Calculated properties

Task: estimate the SevenNet-0 (machine-learned potential) result for TaVN₂ (No. 174) (+1.5% uniaxial strain along [0001]).
Answer: volume 10.6 Å³ per atom

Q: What does LDA give for PbSnF₂Br₂ (No. 99) (on the lattice of PbSnF2Cl2)?
A: The mean electron mass is 0.37 electron masses.

Q: What does LDA give for Nb₂CB (No. 166)?
A: The energy of formation is -0.61 eV per atom.

Task: estimate the GGA-PBE result for Y2ScTiO6 (I4/m).
Answer: energy of formation -3.19 eV per atom

Q: What does PET-OMat-S (machine-learned potential) give for an ultrathin sheet of Zr₂TaNbS₄Se₄ (+1.5% biaxial strain in its plane)?
A: The energy relative to the unstrained cell is 4.403 meV/atom and the mean in-plane stress, positive in tension is 1.214 N/m.

Task: estimate the PET-MAD-S 1.6 (machine-learned potential) result for Sn₄SSe₃ (No. 123).
Answer: volume 26.8 Å³ per atom

Q: What does r²SCAN give for Sr₃ZrTi₂O₉ (No. 123)?
A: The lattice constant a is 4.011 Å, the lattice constant c is 11.94 Å, the density is 5.133 g/cm³ and the mean distance to the nearest neighbour is 2.130 Å.

Q: What does WC give for TaNbGe2 (R-3m)?
A: The density of states within about 0.2 eV of the Fermi level is 0.681 states/eV per atom and the mean Fermi velocity is 4.495 10⁵ m/s.